DFT results

In2AlAs3 in #119 by optB88-vdW -> mean atomic volume 27 A^3/atom
S in #152 by PBE -> calculated E_gap 2.6 eV; vs lab value: S (Fddd): band gap 2.5 eV
CeB6 in #221 by MACE-MPA-0 (machine-learned potential) -> longitudinal wave speed cL in a polycrystal 7.805 km/s, polycrystalline transverse sound velocity 4.141 km/s, ΘD (elastic) 639.9 K; vs lab value: Debye temperature 381 K (298 K, from elastic constants, derived from measured elastic constants)
Sn3Si in #156 by PBEsol -> calculated E_gap 0.0 eV
MgZnTe2 in #156, +4.5% biaxial strain in the (11-20) plane, other dimensions held by revPBE -> E_strain 32.97 meV atom⁻¹, mean in-plane normal stress in the tension-positive convention 3.222 GPa
Mg2PbBiBr3 in #123 by LDA -> ΔEf -0.9 eV/atom
AgAuPdSn in Pm by vdW-DF-cx -> ΔEf -0.2 eV/atom
B11 TiAg in #129, +1.5% biaxial strain in the (001) plane, other dimensions held by PET-OMAD-S (machine-learned potential) -> E_strain 5.165 meV atom⁻¹, mean in-plane normal stress in the tension-positive convention 3.179 GPa
tetragonal NaNbO3 in #127, +1% biaxial strain in the (110) plane by PBE -> E_strain 2.817 meV atom⁻¹, mean in-plane normal stress in the tension-positive convention 3.986 GPa
InSc3O6 in R3, +2% biaxial strain in the (0001) plane by PBE -> mean atomic volume 13 A^3/atom
Pt2S3Se in #156 by r2SCAN+rVV10 -> directionally averaged hole effective mass (harmonic mean) 1.084 m0
Hg4Te2SeS in #8, on the lattice of In4Te2SeS by PBEsol -> calculated E_gap 0.3 eV